Simulation summary

Compound, Symmetry, Case, Theory, Density of states within about 0.4 eV of the Fermi energy [states/eV per atom], Elastic strain energy [meV per atom], Mean in-plane stress σ∥ (positive = tensile) [GPa]
NbVReMoB4, "Amm2, #38", "(100) in-plane biaxial strain of +1%, no out-of-plane cell relaxation", PBEsol, 0.449, 4.511, 7.146